Computed values

Fe2Ni2In (space group R-3m) by r²SCAN → atomic volume 13 Å^3/atom
LaPtZnAl2 (space group I4mm) by r²SCAN → atomic volume 20 Å^3/atom